Simulation summary

At the hybrid DFT (HSE06) level, the Al_{Si}-N_{O} associate in HfSiO4 (I41/amd, tetragonal) (charge +1, spin 1/2, about C1 symmetry, nucleus: Hf with 8 O at 2.04 to 2.42 Å, 3.32 Å from the atom with the most spin) (remark: this charge is never the stable one; the isotropic part lacks core polarization) shows a ¹⁷⁷Hf HFC principal value A_ii (lowest in magnitude) of 6.40 MHz, a ¹⁷⁷Hf principal hyperfine coupling constant (middle by magnitude) of 6.50 MHz and a ¹⁷⁷Hf HFC principal value A_ii (greatest in magnitude) of 9.86 MHz.

At the r2SCAN+rVV10 level, the reaction Al-N + CH3OH → Al-OCH3 + H-N of one molecule with one Al-N bond in amorphous-phase AlN (at one 1.83 Å bond picked for a low product, with the attacked Al bonded to 4 N, and the leaving N to 3 Al at angles of 116° and 136° to the bond, before the molecule comes) (remark: a learned potential made the glass) shows a QTAIM charge of the attacked Al center of 2.42 e and a net atomic charge of the leaving N from Bader analysis of -2.33 e.

According to HSE06-D3(BJ)//r2SCAN+rVV10, the reaction N-H* + Ti(C5Me5)(OMe)3 → N-Ti(C5Me5)(OMe)2* + MeOH (first ligand exchange) on β-Si3N4(0001) with 6.0 NH2 and 6.0 NH per nm² (1.50 nm² cell) (remark: not checked against measurements) has an E(pre-reaction complex) − E(surface) − E(gas-phase reactant) of -0.99 eV, an E_rxn (non-interacting reactants to non-interacting products) of -0.07 eV, a ΔE (separated reactants → adsorbed products, before desorption) of -0.55 eV and a desorption energy of the gaseous byproduct of 0.48 eV.

According to HSE06 on r2SCAN geometries, a Zn atom (bonded to 5 O at 1.97 to 2.23 Å) in amorphous Ga-Zn oxide (Ga:Zn = 5:1) (defect-free, quenched sample 3) (remark: such values missed their lab check; a learned potential made the glass) has a ⁶⁷Zn NMR quadrupolar coupling parameter C_Q of -11.5 MHz.

At the PBEsol on HSE06 geometries level, the Au_{Si}-S_{Si} associate in diamond cubic Si (charge +1, spin 1, about C3v symmetry, nucleus: Si with 4 Si at 2.34 to 2.36 Å, 3.85 Å from the atom with the most spin, mean of 6 alike) (remark: the ground state is unsure; the isotropic part lacks core polarization) shows a ²⁹Si isotropic hyperfine coupling constant of -8.08 MHz and an axial spin-dipolar term b of the ²⁹Si A-tensor (A∥ = a_iso + 2b) of -2.02 MHz.

According to r2SCAN on r2SCAN+rVV10 geometries, one Kr atom in amorphous TiSi2O6 (at one cell's bottleneck, in a ring of 1 Ti, 7 Si and 8 O atoms, centred 1.77 Å from the nearest atom of the undisturbed glass, closest contact Kr to O 2.76 Å) (remark: not checked against measurements; a learned potential made the glass) has a percolation barrier for permeation through the glass, measured from the free gas of 2.08 eV and a bottleneck energy of the easiest diffusion path through the glass, relative to the most stable site of 2.12 eV.

According to DFT (LDA), perovskite SrTiO3 with 6 Pb for Sr in 8 formula units (one quasi-random cell, stress-free, space group P4mm, pseudocubic axes a ≤ b ≤ c) (remark: the same calculation in PBEsol on the r2SCAN+rVV10 structure missed its lab check) has an aa component of the electronic dielectric tensor of 7.32, a relative permittivity at optical frequencies for E ∥ b of 7.32 and a c-axis electronic dielectric constant of 6.80.

At the RPBE at r2SCAN's lattice level, the O_{As}-O_{As} associate in zinc-blende AlAs (charge +2, C2v symmetry, local vibrational mode: the 3rd highest of 10 found about its light atoms, shared by the defect's O and O) (remark: further local modes may be missing) shows a harmonic wavenumber for a supercell of 64 lattice sites with single-k-point sampling of 464 cm-1.

At the transition-state theory on HSE06-D3(BJ)//r2SCAN+rVV10 level, the reaction AsH3(g) → AsH2* + H* (dissociative adsorption; AsH2 goes to the Ga atom and H to the Sb atom) at two bonded surface atoms (bare Ga and bare Sb) on bare GaSb(110) surface (A = 1.58 nm² per surface cell) (remark: r2SCAN+rVV10 missed its lab check on barriers) shows a log10 of the number of barrier crossings per second per free site from the gas at 1 Torr, 400 °C of 0.2, a log10 of the number of barrier crossings per second per free site from the gas at 1 Torr, 550 °C of 0.7, a log10 of the number of barrier crossings per second per free site from the gas at 1 Torr, 700 °C of 1.1, a log10(k/s⁻¹) from the adsorbed state at 400 °C of 4.5, a log10(k/s⁻¹) from the adsorbed state at 550 °C of 6.0 and a log10(k/s⁻¹) from the adsorbed state at 700 °C of 7.0.

According to rev-vdW-DF2, Si_Sn in free-standing puckered monolayer SnS (remark: the same atoms are lower as another defect; a lower bound, as the guest's own compounds aren't counted; not checked against measurements) has an E_f (q = 0, Sn-rich, μ_Si = μ(diamond-structure Si)) of 0.85 eV and an E_f (q = 0, S-rich, μ_Si = μ(diamond-structure Si)) of 0.01 eV.

According to rev-vdW-DF2, the reaction Mo((CH3)3CN)2(N(CH3)2)2* → Mo((CH3)3CN)2(N(CH3)2)* + N(CH3)2* on Mo(321) precovered with 1.8 (CH3)3CN per nm² (in-plane cell area 1.67 nm²) (remark: this method missed its lab check on clean surfaces' barriers) has a saddle-point energy with respect to the gaseous reactant of -3.24 eV and an E_TS(covered) − E_TS(clean), both relative to the gas phase of 1.18 eV.

According to HSE06 ΔSCF on r2SCAN+rVV10 geometries, a surface Ga atom (bonded to 5 O; 1.7 Å below the adsorbate-free surface's top heavy atom) beside reacted AlEt3 (split into C4H10Al (on Ga and O) and C2H5 (on Ga)) on bare β-Ga2O3 (010) surface (at a coverage of 0.73/nm²) (remark: its lab check passed, but had no case like this; the surface is metastable, as it has a lower form; its calibration, in a metal, may not carry over; other products may be lower) has a binding energy E_b of the gallium 2p3/2 level with respect to the vacuum level of the surface without adsorbates (calibrated to one measured line) of 1123.66 eV.

According to rev-vdW-DF2, SiH3Cl adsorbed on the Si-terminated Mo3Si(110) surface pre-covered by 5.9 I nm⁻² (in-plane cell area 1.35 nm²) (remark: this method missed its lab check on clean surfaces) has a surface binding energy of the adsorbate, E_b (negative if bound) of -0.22 eV.

At the hybrid DFT (HSE06) level, boron substituting for silicon with added hydrogen close to the interface between SiO2 and Si(001) (7.8 Å from interface 1 on the Si side) (remark: one site in one model; not checked against measurements) shows a passivation energy relative to H2 molecules (negative if exothermic) with the Fermi level at Si midgap of 0.51 eV.

At the ωB97M-V/SMD//B3LYP-D4 level, the third transition state in the aqueous oxidation of the Si-Si bond of SiF3-SiH2SiH3 (a cluster model of silicon) by HO2⁻ (3 further explicit waters, etchant at 1 mol/L, multistep oxidation; at this point: Si-O breaks) shows a Wiberg bond index of the Si–Si bond to the leaving group of 0.82, a net atomic charge of the silicon centre from intrinsic atomic orbitals of 1.65 e and an IAO atomic charge on the departing Si atom of 0.10 e.

At the LAK on r2SCAN geometries level, an In atom (neighbours O at 2.12, 2.13, 2.14, 2.14 and 2.15 Å; H at 2.07 Å; nearest metal Zn at 2.92 Å; 2.07 Å from the defect) at an O vacancy holding one H (charge 0; as H on metal; the missing O was bonded to 3 In; nearest metals Ga at 2.0 Å, In at 2.3 Å, In at 2.3 Å, In at 2.6 Å and In at 3.7 Å) in amorphous 4:1:1 indium-gallium-zinc oxide (remark: a learned potential made the glass; the structure isn't a minimum in HSE06; it may ionize in a larger cell; this form is never the stable one in HSE06) shows an integrated s spin density within the atom's PAW sphere of 0.004 electrons, a l = 1 projected spin population in the atom's PAW augmentation sphere of 0.010 electrons and a d spin density integrated over the atom's PAW sphere of 0.006 electrons.

According to DFT (r2SCAN), an O atom (bonded to 1 In, 1 Ga and 2 Zn; 3.38 Å from the defect) at interstitial H (charge -1; as a hydroxyl; nearest metals Zn at 2.3 Å, In at 2.5 Å, Zn at 2.6 Å, In at 2.8 Å and In at 2.8 Å) in amorphous 2:1:3 indium-gallium-zinc oxide (remark: not checked against measurements; a learned potential made the glass; it may ionize in a larger cell; metals trap two of the electrons, and in HSE06 such forms are almost never as stable as charge +1; without the cell's charged background, about 0.2 eV higher per unit of positive charge; with the core hole its sign may differ) has an initial-state O 1s binding energy relative to the average for oxygen in the defect-free film of -0.23 eV and an initial-state O 1s core-level binding energy shift relative to the same atom in the defect-free structure of 0.13 eV.

At the TASK on r2SCAN geometries level, InGaZnO4 (R3m) doped with tantalum to 4.9×10²⁰ atoms/cm³ (4% of the indium sites) (ordered uncharged dopants in a crystal with separate gallium and zinc layers, r2SCAN-optimized lattice of the undoped material, spin-orbit effects ignored) (remark: the same calculation in HSE06 missed its lab check; the mass is rough, as the band is strongly mixed) shows an electron effective mass from the plasma frequency of 0.608 mₑ and a bare free-carrier plasmon energy of 1.49 eV.

At the TASK level, a vacant O site near the interface of the Hf0.5Zr0.5O2/SiO2 stack on the (001) face of Si (interface 4 (bottom Si(001) face against a-SiO2), d = 2.2 Å into the SiO2, site bonded to 2 Si atoms) (remark: one site in one model; shallow levels aren't counted) shows a thermodynamically stable charge state across the entire band gap of Si of 0.00 e.

At the DFT (r2SCAN) level, argon trapped by the aluminum vacancy in CoAl (Pm-3m, cubic) (Ar with 8 Co and 6 Al neighbors) (remark: not checked against measurements; run without spin, though r2SCAN would give the crystal moments; the small cell strains the interstitial, raising its energy) shows an E_b of interstitial Ar to the vacancy (no ZPE, E_b > 0 for attraction) of 7.04 eV and an E_bind(Ar_i–vacancy) incl. ZPE (attraction positive) of 7.07 eV.

At the ωB97M-V/C-PCM//B3LYP-D4 level, Si–Si bond cleavage in the SiGe cluster model Si(OH)3-Si(GeH3)3 by HF2⁻ in aqueous solution (with 3 extra explicit water molecules and 1 M etchant, via an associative route) (remark: this method missed its lab check; the change with temperature is unreliable) shows a per-bond log10 TST rate (rate in s⁻¹) for 1 M etchant at T = 80 °C of 3.5.

At the r2SCAN molecular dynamics level, one impact of a neutral 50 eV Ar atom on rearranged form of amorphous Al2O3 with F (incident along the normal, on a line that passes 0.41 Å from Al 1.6 Å below the top and 1.94 Å from O 0.8 Å below the top, slab at 0 K) (remark: not checked against measurements; one trajectory, not a mean; a learned potential made the glass) shows an E_kin(reflected Ar) of 2.79 eV, a kinetic energy of reflected argon normalised to its impact energy (E/E_0) of 5.6 %, an Ar reflection angle (from the surface normal) of 34 degrees and a deflection angle of the reflected Ar from its incoming direction of 146 degrees.

At the r2SCAN+rVV10 with spin–orbit coupling level, Si on Sn's site in free-standing monolayer SnO (remark: the same atoms are lower as another defect; such values missed their lab check) shows an E(0/+) - E_VBM of 1.70 eV, a donor ionization energy (0/+) of 1.71 eV, a CTL (+1/0) w.r.t. vacuum of -4.17 eV, an acceptor ionization energy (−/0) of 2.79 eV, an E_CBM - E(−/0) of 0.62 eV and a CTL (0/-1) w.r.t. vacuum of -3.07 eV.

According to PBEsol on r2SCAN geometries, vacancy-mediated migration of Bi in CuAl2 (I4/mcm, tetragonal) (at an Al lattice site with a paired Al vacancy, rich limits bounded by the pure elements or by spontaneously forming vacancies, no competing compounds included) (remark: the same calculation in r2SCAN missed its lab check; an upper bound; diffusion in real samples may be far faster) has an E_a for diffusion, equilibrium c_v, Cu-rich of 1.68 eV and an E_a for diffusion, equilibrium c_v, Al-rich of 1.95 eV.